Within detailed balance with unit sticking on optB88-vdW//rev-vdW-DF2, Al(CH3CH(CH2)CH3)2(CH2CHCH2) adsorbed on Al/Ni-terminated NiAl(110) (remark: the same calculation in rev-vdW-DF2 missed its lab check on binding energies; some starts fell apart, so it may be short-lived) is found to have a desorption rate constant at 200 °C, log10(k/s⁻¹) of 2.9, a desorption rate constant at 300 °C, log10(k/s⁻¹) of 5.7 and a desorption rate constant at 400 °C, log10(k/s⁻¹) of 7.6.